Calculations on the CsCl-type IrAl(110) / 4 atomic planes of bcc Ta(110) / CsCl-type IrAl(110) junction (listed from the bottom up, matched at 4:6:4 surface cells, strained by up to 3.1%, each crystal's close-packed rows turned from the last one's by 16° then 16°) with DFT-r2SCAN (remark: an idealized interface) yield a net areal charge density σ_Bader of the lower IrAl of -3.8 e/nm², a net Bader charge per unit area of the Ta of 7.6 e/nm² and a net Bader charge per unit area of the upper IrAl of -3.8 e/nm².